First-principles data

(001) RbSb2(PO4)(SO4)2 surface in P-1, top layer half a plane of O, then S, 2 O, half a plane of O and Rb, from the bulk band edges by r²SCAN -> IP 8.30 eV
BaZnGeSe4 in Ama2, (110) surface, ending in 2 Se over BaZnGe, from the bulk band edges by HSE06 -> IP 6.40 eV
(10-1) Al2Te5 surface in C2/m, top layer half a plane of Te, then Te and Te, from the bulk band edges by HSE06 -> IP 5.06 eV
(010) K2Na(CO3)(HCO3)·2H2O surface in Pnma, top layer K, then O, from the bulk band edges by r2SCAN+rVV10 -> IP 4.93 eV
(100) SrV3O7 surface in Pnma, top layer Sr, then 2 O, O and 2 V, from the bulk band edges by r2SCAN+U -> IP 3.13 eV
AgHg2BS4 in Pmn21, (100) surface, ending in S over Hg, from the bulk band edges by r²SCAN -> IP 5.92 eV
wurtzite InSb in P63mc, (10-10) surface, ending in InSb over InSb, from the bulk band edges by r2SCAN+rVV10 -> IP 4.66 eV [observed: InSb (F-43m): ionisation energy = 4.9 eV]
(100) CaB2O(OH)6·2H2O surface in P-1, top layer half a plane of H, then O, H, half a plane of H and H, from the bulk band edges by HSE06 -> IP 7.68 eV
(100) KCa(NH2)3 surface in P21/c, top layer half a plane of H, then half a plane of H and N, from the bulk band edges by HSE06 -> IP 4.46 eV
Ga4Sb3As in P-43m, (210) surface, ending in half a plane of SbAs over Ga, from the bulk band edges by HSE06 -> IP 4.85 eV
(103) Ba2Ag2CoO2Se2 surface in I4/mmm, top layer CoO, then BaAg, from the bulk band edges by r²SCAN -> IP 4.61 eV
MgW2O6 in Pmn21, (100) surface, ending in 2 O over 2 W, from the bulk band edges by r2SCAN+U -> IP 4.92 eV